First-principles data

LaCo₅Ge₃ (lanthanum cobalt germanide) in Cmcm | r²SCAN | shear modulus 51 GPa | Young's modulus 135 GPa
Ca₃AlAs₃ (calcium aluminum arsenide) in Pnma | r²SCAN | shear modulus 33 GPa | Young's modulus 81 GPa
Cu₂S₃ (copper sulfide) in Fdd2 | r²SCAN+rVV10 | shear modulus 21 GPa | Young's modulus 54 GPa
YMgAl in P-62m | r²SCAN | shear modulus 48 GPa | Young's modulus 114 GPa
FeAsSe in P21/c | r²SCAN+rVV10 | shear modulus 115 GPa | Young's modulus 271 GPa
LaGaSe₂ (lanthanum gallium selenide) in R-3m | r²SCAN | shear modulus 20 GPa | Young's modulus 52 GPa
Br₃SbSr₃ in Pm-3m | r²SCAN+rVV10 | shear modulus 19 GPa | Young's modulus 47 GPa
CuZnW₂O₈ (copper zinc tungsten oxide) in P-1 | r²SCAN+U | shear modulus 56 GPa | Young's modulus 149 GPa
ZrFe3Si2 in C2/m | r²SCAN | shear modulus 75 GPa | Young's modulus 193 GPa
Zr4CuAl in I422 | r²SCAN | shear modulus 31 GPa | Young's modulus 84 GPa
Co₄Ga₃Ge (cobalt gallium germanide) in Im-3m | r²SCAN | shear modulus 85 GPa | Young's modulus 221 GPa
HfTa₂Te₆ (hafnium tantalum telluride) in C2/m | r²SCAN+rVV10 | shear modulus 21 GPa | Young's modulus 52 GPa